DFT results

Within r2SCAN meta-GGA, the (101) surface plane of zirconium titanium carbide ZrTiC (#12) is found to have a specific surface energy of 1.9 J/m².
the In2SbAs(113) surface (#115) was studied in r2SCAN+rVV10, where its specific surface energy equals 0.7 J/m².